DFT results

Q: What does DFT-PBE give for TaTi$_3$N$_4$ (P$\bar{3}$m1, No. 164)?
A: The density of states within about 0.4 eV of the Fermi level is 0.606 states/eV per atom.

Task: estimate the DFT-PBEsol result for C15 HfW$_2$ (Fd$\bar{3}$m, No. 227).
Answer: density of states within about 0.4 eV of the Fermi level 0.444 states/eV per atom

Q: What does PW91 give for O$_{\mathrm{i}}^{0}$ in hcp Ru (P6$_3$/mmc, No. 194) (36-atom cell)?
A: The density of states within about 0.4 eV of the Fermi level is 0.856 states/eV per atom.

Task: estimate the DFT (r2SCAN) result for Se$_{\mathrm{N}}$ in rocksalt HfN (Fm$\bar{3}$m, No. 225) (1 in 16).
Answer: density of states within about 0.4 eV of the Fermi level 0.286 states/eV per atom

Task: estimate the DFT-PBE result for B$_{\mathrm{N}}$ (next to 4 Nb and 2 Ta) in ordered Ta$_{0.25}$Nb$_{0.75}$N (Fmm2, No. 42) (8.33% B).
Answer: density of states within about 0.4 eV of the Fermi level 0.280 states/eV per atom

Q: What does DFT-PBEsol give for Ti$_2$NbCN$_2$ (Immm, No. 71)?
A: The density of states within about 0.4 eV of the Fermi level is 0.366 states/eV per atom.

Task: estimate the DFT (LDA) result for V$_{\mathrm{Na}}^{0}$ (next to 4 Al, 1 Ge, 4 Na and 4 Si) in ordered NaAlSi$_{0.5}$Ge$_{0.5}$ (P4mm, No. 99) (24-atom cell).
Answer: density of states within about 0.4 eV of the Fermi level 0.183 states/eV per atom

Q: What does DFT (r2SCAN) give for V$_{\mathrm{Ru}}^{0}$ in RuRhAgAl (F$\bar{4}$3m, No. 216) (32-atom cell)?
A: The density of states within about 0.4 eV of the Fermi level is 0.950 states/eV per atom.